a bilayer of H-MoSTe (S-Mo-Te from the bottom) on H-MoSTe (Te-Mo-S from the bottom) in AbA AcA stacking (stacking sequence read from the bottom up, capital letters denote anions) was studied in optB86b-vdW (remark: not checked against measurements; sensitive to the choice of valence shells), where its stacking energy relative to AbA BaB equals 71.95 meV per unit cell and its perpendicular distance between facing atomic planes of neighbouring layers equals 3.560 angstrom.